Calculated properties

Calculations on Mg on Si's site next to interstitial Li in α-quartz SiO2 (space group P3221) (charge +1, spin 1, about C2 symmetry, nucleus: O with 2 Si at 1.60 to 1.63 Å, 2.5 Å from the atom with the most spin, mean of 2 alike) with DFT-HSE06 (remark: the ground state is unsure) yield a ¹⁷O HFC principal value A_ii (lowest in magnitude) of 0.80 MHz, a ¹⁷O principal hyperfine coupling constant (middle by magnitude) of 0.94 MHz, a largest-magnitude principal value of the ¹⁷O hyperfine tensor of -17.0 MHz and a core spin-polarisation contribution to A_iso(¹⁷O) of 4.77 MHz.

With HSE06 on r2SCAN geometries, we obtain for a Ga atom (bonded to 4 O; 3.64 Å from the defect) at an O vacancy holding one H (charge +1; as H on metal; the missing O was bonded to 1 In and 2 Ga; nearest metals Ga at 1.9 Å, In at 2.2 Å, Ga at 2.4 Å, Ga at 2.9 Å and Ga at 3.5 Å) in amorphous ternary oxide containing indium and gallium in a mole ratio of 1 to 1 (remark: such values missed their lab check; a learned potential made the glass; the sign means little, as η is near 1) a gallium-71 quadrupolar coupling C_Q of -9.9 MHz.

With rev-vdW-DF2, we obtain for CH3 on the (321) surface of molybdenum precovered with 6.3 bromine atoms per nm² (in-plane cell area 1.11 nm²) (remark: this method missed its lab check on clean surfaces) an adsorption energy E_ads (negative = bound) of -2.17 eV and a change in adsorption energy relative to the clean surface (positive = weaker binding) of 0.64 eV.

With DFT-r2SCAN, we obtain for an O atom (bonded to 2 Ga and 1 Zn; 3.20 Å from the defect) at interstitial H (charge +1; as a hydroxyl; nearest metals Zn at 2.3 Å, Ga at 2.4 Å, Ga at 2.9 Å, Zn at 3.0 Å and Ga at 3.1 Å) in amorphous ternary oxide containing gallium and zinc in a mole ratio of 2 to 1 (remark: such values missed their lab check; a learned potential made the glass; includes a lasting rearrangement of the glass) a ¹⁷O NMR quadrupolar coupling parameter C_Q of 5.27 MHz and a η_Q of 0.29.

Calculations on the reaction HfHCp(NH)Cl* → HfHCp(NH)* + Cl* on Hf/N-terminated HfN(100) with rev-vdW-DF2 (remark: this method puts whole depositions too far uphill) yield a surface reaction energy ΔE, each adsorbate in its own cell of -0.01 eV.

With r2SCAN+rVV10//rev-vdW-DF2, we obtain for SiH2Cl2 adsorbed on Si-terminated Mo3Si(110) precovered with 14.8 F per nm² (1.35 nm² cell) (remark: the same calculation in rev-vdW-DF2 missed its lab check on clean surfaces; the surface itself rearranges; the layer rearranges into a lower form than its reference; it may split as it lands; may include a further rebuilding of the surface) an adsorption energy E_ads (negative = bound) of -0.35 eV.

With LAK ΔSCF on r2SCAN geometries, we obtain for an In atom (neighbours O at 2.10, 2.20, 2.20, 2.20 and 2.39 Å; H at 1.89 Å; nearest metal In at 3.04 Å; 1.89 Å from the defect) at an O vacancy holding one H (charge +1; as H on metal; the missing O was bonded to 3 In and 1 Ga; nearest metals In at 2.1 Å, In at 2.1 Å, Ga at 2.4 Å, In at 2.6 Å and In at 3.6 Å) in amorphous In-Ga oxide (In:Ga = 3:1) (remark: not checked against measurements; a learned potential made the glass; without the cell's charged background, about 0.2 eV higher per unit of positive charge) an In 3d core-level shift (CLS) from the mean In binding energy in the pristine film of 0.34 eV.

With r2SCAN-D4//rev-vdW-DF2, we obtain for solid Al2(NMe2)4(Me)2 (molecular crystal, P21/c, Z = 4 per primitive cell, hypothetical packing taken from the Ga analogue, ordered model of a disordered structure) (remark: the same calculation in rev-vdW-DF2 missed its lab check on differences between like compounds; melting and decomposition are ignored; this method overstates metal-organics' vapor pressures, on average over tenfold) a base-10 logarithm of the vapor pressure in Pa at 25 °C of -0.2, a base-10 logarithm of the vapor pressure in Pa at 50 °C of 1.1, a base-10 logarithm of the vapor pressure in Pa at 100 °C of 3.1, a base-10 logarithm of the vapor pressure in Pa at 150 °C of 4.6 and a sublimation temperature at 1 Torr vapor pressure of 347 K.

With r2SCAN on r2SCAN+rVV10 geometries, we obtain for a surface Ta atom (bonded to H and 10 Ta; level with the adsorbate-free surface's top heavy atom; one of 2 alike) beside reacted OH (split into O (on Ta) and H (on Ta)) on clean Ta(110) surface (areal coverage of 0.81 per square nanometer) (remark: other products may be lower) a ground-state QTAIM charge of Ta of 0.05 e, a final-state Bader charge of Ta, including the core-hole charge of -0.63 e and a spread of the Ta 4f7/2 initial-state shifts across like atoms (highest minus lowest) of 0.05 eV.

Calculations on the complex formed by vanadium on the silicon site and interstitial carbon in 4H-SiC (4H polytype, charge 0, spin 1/2, on the quasi-cubic site of Si, about Cs symmetry, nucleus: Si with 4 C at 1.86 to 1.90 Å, 2.96 Å from the atom with the most spin, mean of 2 alike) with PBEsol on HSE06 geometries yield a spin density integrated over the atom's Voronoi cell of 0.012 electrons.

Calculations on the band of the Si-H stretch of SiH bonded to three Si (one mode per cell) at the reacting site after the step SiH2Cl2(g) → SiHCl2* + H* (at the two atoms of one dimer (bare Si and bare Si)) on (2×1) reconstruction of clean Si(001) (in-plane cell area of 2.4 nm²) with r2SCAN+rVV10 (remark: not checked against measurements; the product may have lower forms) yield an infrared band strength per cell for out-of-plane polarisation of 8.5 km/mol.

Calculations on an O interstitial defect near the Al2O3–GaN(0001) interface (2.9 Å into amorphous Al2O3 from interface 2 (N face, (000-1), of GaN against Al2O3), bonded to 2 Al + 1 O at charge 0 and to 4 Al at charge -2) with DFT-HSE06 (remark: one site in one model) yield a net spin magnetic moment in charge state 0 of 0.00 μB, a distance from the O atom to its nearest bonded neighbour, O, charge state 0 of 1.421 Å and an IAO charge on the oxygen atom (q = 0) of -0.41 e.